First-principles data

| compound | symmetry | case | functional | remark | CBM effective mass [m_e] |
|---|---|---|---|---|---|
| B4P3As | I-42m, no. 121 | - | PBEsol+D3(BJ) | doubtful | 0.30 |
| PbSnSSe | Pm, no. 6 | - | rVV10 | - | 0.18 |
| MgLi2SiS4 | I-42m, no. 121 | - | LDA | - | 0.50 |
| Pb5SSe2Te2 | C2/m, no. 12 | - | r2SCAN | doubtful | 0.19 |
| Hf5Zr3N8O4 | Imm2, no. 44 | - | PBEsol | doubtful: it relaxed to a cell whose proportions differ from the given one's by over 8% | 0.31 |
| Na4Lu4SeS7 | R3m, no. 160 | - | N12 | - | 0.54 |
| WMo2Se4Te2 | Cm, no. 8 | freestanding sheet, 1-layer slab | r2SCAN+D3(BJ) | - | 0.52 |
| Ca2Sb2O2Se3 | C2/m, no. 12 | - | r2SCAN | - | 0.31 |
| Y7ScO12 | Pm | - | r2SCAN | - | 0.79 |
| Fr4HgAsP | P21/m | - | r2SCAN | - | 0.24 |
| Mg4ZrTi3O12 | P-1, no. 2 | - | optPBE-vdW | doubtful | 1.00 |
| WSSe | Pm, no. 6 | freestanding sheet, 2-layer slab | HISS | - | 0.34 |
| Cs2HfCl4Br2 | C2/m | - | revTPSS | doubtful | 2.23 |
| ordered Ga0.8Al0.2P | R3m, no. 160 | - | AM05 | - | 0.35 |
| Cs3ReO4 | I-42m, no. 121 | - | PBEsol | doubtful | 0.91 |
| MgAg2TiS4 | I-4, no. 82 | - | PBEsol | doubtful | 1.08 |